Computed values

wurtzite GaN in which Be replaces 12.5% of the cations and 4.17% of the N sites are left vacant for charge compensation, zero external stress, single Ga42Be6N46 SQS cell, concerted ferroelectric switching via layered hexagonal geometry by PBEsol (remark: the same calculation in r2SCAN+rVV10 missed its lab check; real films switch at far lower fields) => intrinsic coercive field from the maximum slope of the switching path, forward 41.7 MV/cm, ideal coercive field from the steepest point of the switching energy profile, backward 38.6 MV/cm
polar orthorhombic (Pca21) HfO2 with Ce on 25% of the cation sites, unstressed, a single quasi-random Hf24Ce8O64 supercell, uniform P reversal in which polar and spacer layers trade places by r2SCAN (remark: the same calculation in r2SCAN+rVV10 missed its lab check; real films switch at far lower fields) => intrinsic coercive field from the maximum slope of the switching path, forward 9.0 MV/cm, ideal coercive field from the steepest point of the switching energy profile, backward 6.2 MV/cm
polar orthorhombic (Pca21) ZrO2 with Ce on 6.25% of the cation sites, biaxially strained (+2%) (111) film, single Zr30Ce2O64 SQS, coherent polarization reversal by exchange of the polar and nonpolar spacer layers by r2SCAN+rVV10 (remark: this method missed its lab check; real films switch at far lower fields) => intrinsic coercive field from the maximum slope of the switching path, forward 6.3 MV/cm, ideal coercive field from the steepest point of the switching energy profile, backward 6.2 MV/cm
polar orthorhombic (Pca21) HfO2 with Zr on 50% of the cation sites, with the dopants filling adjacent cation planes in turn, normal to the polar phase's b axis, stress-free, Hf16Zr16O64 cell, uniform polarization reversal through the tetragonal structure by LDA (remark: the same calculation in r2SCAN+rVV10 missed its lab check; real films switch at far lower fields) => intrinsic coercive field from the maximum slope of the switching path, forward 14.9 MV/cm, ideal coercive field from the steepest point of the switching energy profile, backward 14.9 MV/cm
polar orthorhombic (Pca21) ZrO2 with Gd on 3.12% of the cation sites and Ta on 3.12% of the cation sites, cell relaxed to zero stress, single Zr30GdTaO64 SQS, all units switched together through Pbcm, oxygen penetrating the cation planes by PBEsol (remark: the same calculation in r2SCAN+rVV10 missed its lab check; real films switch at far lower fields) => intrinsic coercive field from the maximum slope of the switching path, forward 14.5 MV/cm, ideal coercive field from the steepest point of the switching energy profile, backward 14.9 MV/cm
Ca-doped polar orthorhombic ZrO2 (Pca2₁) with Ca on 3.12% of cation sites and charge-compensating vacancies on 1.56% of O sites, film orientation (001), biaxial strain +2%, one Zr31CaO63 SQS, switching path: uniform, via Pbcm, oxygen through the cation planes by r2SCAN (remark: the same calculation in r2SCAN+rVV10 missed its lab check; real films switch at far lower fields) => intrinsic coercive field from the maximum slope of the switching path, forward 15.4 MV/cm, ideal coercive field from the steepest point of the switching energy profile, backward 15.3 MV/cm
charge-compensated Gd/Sc co-doped polar orthorhombic Hf0.5Zr0.5O2 (Pca2_1) with Gd on 3.12% and Sc on 3.12% of cation sites and vacancies on 1.56% of O sites, stress-free, one Hf15Zr15GdScO63 SQS, homogeneous ferroelectric reversal along the tetragonal-mediated path by r2SCAN+rVV10 (remark: this method missed its lab check; real films switch at far lower fields) => intrinsic coercive field from the maximum slope of the switching path, forward 9.7 MV/cm, ideal coercive field from the steepest point of the switching energy profile, backward 8.6 MV/cm
Mn-doped polar orthorhombic ZrO2 (Pca2₁) with Mn on 9.38% of cation sites and charge-compensating vacancies on 4.69% of O sites, stress-free, one Zr29Mn3O61 SQS, homogeneous ferroelectric reversal along the tetragonal-mediated path by r2SCAN+rVV10 (remark: this method missed its lab check; a more distorted form of the stress-free polar phase is lower; probably an upper bound; an electronic state is unsure; the tetragonal structure is no minimum here, so the path may pass by others; real films switch at far lower fields) => intrinsic coercive field from the maximum slope of the switching path, forward 5.0 MV/cm, ideal coercive field from the steepest point of the switching energy profile, backward 4.0 MV/cm
wurtzite GaN with Ge on 6.25% of the cation sites and compensating vacancies on 2.08% of the cation sites, stress-free, one quasi-random Ga44Ge3N48 cell, uniform polarization reversal through the layered hexagonal structure by r2SCAN (remark: the same calculation in r2SCAN+rVV10 missed its lab check; real films switch at far lower fields) => intrinsic coercive field from the maximum slope of the switching path, forward 37.7 MV/cm, ideal coercive field from the steepest point of the switching energy profile, backward 37.6 MV/cm
wurtzite-structure Ga0.75Sc0.25N with 16.7% of its cation sites occupied by Lu, zero external stress, single Ga28Sc12Lu8N48 SQS cell, concerted ferroelectric switching via layered hexagonal geometry by LDA (remark: the same calculation in r2SCAN+rVV10 missed its lab check; real films switch at far lower fields) => intrinsic coercive field from the maximum slope of the switching path, forward 13.5 MV/cm, ideal coercive field from the steepest point of the switching energy profile, backward 14.0 MV/cm
Cd-doped polar orthorhombic HfO2 (Pca2₁) with Cd on 3.12% of cation sites and charge-compensating vacancies on 1.56% of O sites, cell relaxed to zero stress, single Hf31CdO63 SQS, all units switched together through Pbcm, oxygen penetrating the cation planes by PBEsol (remark: the same calculation in r2SCAN+rVV10 missed its lab check; real films switch at far lower fields) => intrinsic coercive field from the maximum slope of the switching path, forward 18.3 MV/cm, ideal coercive field from the steepest point of the switching energy profile, backward 18.3 MV/cm
wurtzite AlN with Sc on 50% of the cation sites, (0001) film at 0% biaxial strain, one quasi-random Al24Sc24N48 cell, uniform polarization reversal through the layered hexagonal structure by r2SCAN+rVV10 (remark: this method missed its lab check; real films switch at far lower fields) => intrinsic coercive field from the maximum slope of the switching path, forward 10.2 MV/cm, ideal coercive field from the steepest point of the switching energy profile, backward 9.8 MV/cm
Ba-doped polar orthorhombic HfO2 (Pca2₁) with Ba on 3.12% of cation sites and charge-compensating vacancies on 1.56% of O sites, biaxially strained (-3%) (001) film, single Hf31BaO63 SQS, coherent polarization reversal by exchange of the polar and nonpolar spacer layers by LDA (remark: the same calculation in r2SCAN+rVV10 missed its lab check; real films switch at far lower fields) => intrinsic coercive field from the maximum slope of the switching path, forward 17.4 MV/cm, ideal coercive field from the steepest point of the switching energy profile, backward 14.3 MV/cm
wurtzite-structure Al0.75Sc0.25N with 16.7% of its cation sites occupied by Y, biaxially strained (0%) (0001) film, single Al28Sc12Y8N48 SQS, coherent polarization reversal through the layered hexagonal phase by r2SCAN+rVV10 (remark: this method missed its lab check; real films switch at far lower fields) => intrinsic coercive field from the maximum slope of the switching path, forward 22.2 MV/cm, ideal coercive field from the steepest point of the switching energy profile, backward 23.0 MV/cm
wurtzite Al0.67Sc0.33N with Ga on 50% of the cation sites, stress-free, one quasi-random Ga24Sc16Al8N48 cell, uniform polarization reversal through the layered hexagonal structure by LDA (remark: the same calculation in r2SCAN+rVV10 missed its lab check; real films switch at far lower fields) => intrinsic coercive field from the maximum slope of the switching path, forward 16.5 MV/cm, ideal coercive field from the steepest point of the switching energy profile, backward 16.5 MV/cm
polar orthorhombic (Pca21) HfO2 with Ti on 6.25% of the cation sites, (001)-oriented film at -1% epitaxial strain, biaxial, one Hf30Ti2O64 special quasirandom structure, uniform switching through the t-phase by PBEsol (remark: the same calculation in r2SCAN+rVV10 missed its lab check; real films switch at far lower fields) => intrinsic coercive field from the maximum slope of the switching path, forward 18.6 MV/cm, ideal coercive field from the steepest point of the switching energy profile, backward 19.1 MV/cm
Ca-doped polar orthorhombic Hf0.5Zr0.5O2 (Pca2₁) with Ca on 3.12% of cation sites and charge-compensating vacancies on 1.56% of O sites, film orientation (111), biaxial strain -1%, one Zr16Hf15CaO63 SQS, switching path: uniform, via Pbcm, oxygen through the cation planes by LDA (remark: the same calculation in r2SCAN+rVV10 missed its lab check; real films switch at far lower fields) => intrinsic coercive field from the maximum slope of the switching path, forward 16.9 MV/cm, ideal coercive field from the steepest point of the switching energy profile, backward 17.3 MV/cm
polar orthorhombic (Pca21) HfO2 with Lu on 3.12% of the cation sites and Nb on 3.12% of the cation sites, stress-free, one Hf30LuNbO64 SQS, homogeneous ferroelectric reversal along the tetragonal-mediated path by r2SCAN+rVV10 (remark: this method missed its lab check; real films switch at far lower fields) => intrinsic coercive field from the maximum slope of the switching path, forward 18.5 MV/cm, ideal coercive field from the steepest point of the switching energy profile, backward 18.1 MV/cm
hexagonal wurtzite AlN with a cation-site Be fraction of 2.08% and an anion-site O fraction of 2.08%, zero external stress, single Al47BeN47O SQS cell, concerted ferroelectric switching via layered hexagonal geometry by r2SCAN+rVV10 (remark: this method missed its lab check; real films switch at far lower fields) => intrinsic coercive field from the maximum slope of the switching path, forward 31.7 MV/cm, ideal coercive field from the steepest point of the switching energy profile, backward 31.7 MV/cm
Ga-doped polar orthorhombic Hf0.5Zr0.5O2 (Pca2₁) with Ga on 6.25% of cation sites and charge-compensating vacancies on 1.56% of O sites, (111)-oriented film at +1% epitaxial strain, biaxial, one Hf15Zr15Ga2O63 special quasirandom structure, uniform switching through the t-phase by PBEsol (remark: the same calculation in r2SCAN+rVV10 missed its lab check; the tetragonal structure is distorted; real films switch at far lower fields) => intrinsic coercive field from the maximum slope of the switching path, forward 7.2 MV/cm, ideal coercive field from the steepest point of the switching energy profile, backward 4.5 MV/cm
polar orthorhombic (Pca21) HfO2 with Al on 3.12% of the cation sites and Nb on 3.12% of the cation sites, cell relaxed to zero stress, single Hf30AlNbO64 SQS, all units switched together through Pbcm, oxygen penetrating the cation planes by r2SCAN (remark: the same calculation in r2SCAN+rVV10 missed its lab check; real films switch at far lower fields) => intrinsic coercive field from the maximum slope of the switching path, forward 16.7 MV/cm, ideal coercive field from the steepest point of the switching energy profile, backward 16.4 MV/cm
AlN (wurtzite), Mg content 8.33% and Zr content 8.33% of cation sites, zero external stress, single Al40Mg4Zr4N48 SQS cell, concerted ferroelectric switching via layered hexagonal geometry by PBEsol (remark: the same calculation in r2SCAN+rVV10 missed its lab check; real films switch at far lower fields) => intrinsic coercive field from the maximum slope of the switching path, forward 18.2 MV/cm, ideal coercive field from the steepest point of the switching energy profile, backward 17.3 MV/cm
polar orthorhombic (Pca21) Hf0.5Zr0.5O2 with Y on 6.25% of the cation sites and compensating vacancies on 1.56% of the O sites, (001) film at -3% biaxial strain, one quasi-random Hf15Zr15Y2O63 cell, uniform polarization reversal with the polar and spacer layers swapping roles by LDA (remark: the same calculation in r2SCAN+rVV10 missed its lab check; real films switch at far lower fields) => intrinsic coercive field from the maximum slope of the switching path, forward 11.4 MV/cm, ideal coercive field from the steepest point of the switching energy profile, backward 8.6 MV/cm
Pca2_1 ZrO2:V with 12.5% V and 3.12% charge-compensating vacancies, both on the cation sublattice, cell relaxed to zero stress, single Zr27V4O64 SQS, all units switched together through Pbcm, oxygen penetrating the cation planes by r2SCAN+rVV10 (remark: this method missed its lab check; real films switch at far lower fields) => intrinsic coercive field from the maximum slope of the switching path, forward 19.8 MV/cm, ideal coercive field from the steepest point of the switching energy profile, backward 27.2 MV/cm
Dy-doped polar orthorhombic Hf0.5Zr0.5O2 (Pca2₁) with Dy on 6.25% of cation sites and charge-compensating vacancies on 1.56% of O sites, unstressed, a single quasi-random Hf15Zr15Dy2O63 supercell, uniform P reversal in which polar and spacer layers trade places by PBEsol (remark: the same calculation in r2SCAN+rVV10 missed its lab check; real films switch at far lower fields) => intrinsic coercive field from the maximum slope of the switching path, forward 10.1 MV/cm, ideal coercive field from the steepest point of the switching energy profile, backward 8.2 MV/cm
AlN (wurtzite), Mg content 25% and Zr content 25% of cation sites, zero external stress, single Al24Mg12Zr12N48 SQS cell, concerted ferroelectric switching via layered hexagonal geometry by LDA (remark: the same calculation in r2SCAN+rVV10 missed its lab check; real films switch at far lower fields) => intrinsic coercive field from the maximum slope of the switching path, forward 4.3 MV/cm, ideal coercive field from the steepest point of the switching energy profile, backward 5.0 MV/cm
polar orthorhombic (Pca21) Hf0.5Zr0.5O2 with Ce on 18.8% of the cation sites, cell relaxed to zero stress, single Hf13Zr13Ce6O64 SQS, all units switched together through Pbcm, oxygen penetrating the cation planes by r2SCAN (remark: the same calculation in r2SCAN+rVV10 missed its lab check; real films switch at far lower fields) => intrinsic coercive field from the maximum slope of the switching path, forward 14.0 MV/cm, ideal coercive field from the steepest point of the switching energy profile, backward 13.8 MV/cm
polar orthorhombic (Pca21) Hf0.5Zr0.5O2 with Sc on 6.25% of the cation sites and Ta on 6.25% of the cation sites, stress-free, one Hf14Zr14Sc2Ta2O64 SQS, homogeneous ferroelectric reversal along the tetragonal-mediated path by r2SCAN+rVV10 (remark: this method missed its lab check; real films switch at far lower fields) => intrinsic coercive field from the maximum slope of the switching path, forward 14.2 MV/cm, ideal coercive field from the steepest point of the switching energy profile, backward 15.4 MV/cm
Co-doped polar orthorhombic ZrO2 (Pca2₁) with Co on 3.12% of cation sites and charge-compensating vacancies on 1.56% of O sites, unstressed, a single quasi-random Zr31CoO63 supercell, uniform P reversal in which polar and spacer layers trade places by r2SCAN (remark: the same calculation in r2SCAN+rVV10 missed its lab check; real films switch at far lower fields) => intrinsic coercive field from the maximum slope of the switching path, forward 8.6 MV/cm, ideal coercive field from the steepest point of the switching energy profile, backward 6.6 MV/cm
polar orthorhombic (Pca21) HfO2, (011) film at -2% biaxial strain, uniform polarization reversal through the tetragonal structure by r2SCAN+rVV10 (remark: this method missed its lab check; real films switch at far lower fields) => intrinsic coercive field from the maximum slope of the switching path, forward 19.0 MV/cm, ideal coercive field from the steepest point of the switching energy profile, backward 19.0 MV/cm
polar orthorhombic (Pca21) HfO2 with Gd on 6.25% of the cation sites and Ta on 6.25% of the cation sites, cell relaxed to zero stress, single Hf28Gd2Ta2O64 SQS, all units switched together through Pbcm, oxygen penetrating the cation planes by PBEsol (remark: the same calculation in r2SCAN+rVV10 missed its lab check; real films switch at far lower fields) => intrinsic coercive field from the maximum slope of the switching path, forward 18.3 MV/cm, ideal coercive field from the steepest point of the switching energy profile, backward 18.2 MV/cm
polar orthorhombic (Pca21) ZrO2, (111) thin film, -3% biaxial misfit strain, collective polarization reversal with the roles of the polar and spacer layers interchanged by r2SCAN+rVV10 (remark: this method missed its lab check; the path passes a structure below both polar states; real films switch at far lower fields) => intrinsic coercive field from the maximum slope of the switching path, forward 9.6 MV/cm, ideal coercive field from the steepest point of the switching energy profile, backward 9.6 MV/cm